Simulation summary

crystal; space group; case; method; result; measured
IrSi₂; Pnnm; -; DFT-PBEsol; theoretical electronic band gap 0.00 eV; -
Ni₂YB₂C; I4/mmm; under biaxial strain of -2.4% in the (100) plane; PBEsol+DMFT; "largest lasting magnetic moment of any d shell in the paramagnetic regime 0.036 μB; largest instantaneous d-shell magnetic moment 1.036 μB; quasiparticle mass renormalisation 1.155"; -
ceria (CeO₂); Fm-3m; -; AM05; theoretical electronic band gap 1.94 eV; band gap = 3.2 eV (bulk)
WMoS3Se; R3m; -; DD-r²SCANH; theoretical electronic band gap 1.41 eV; -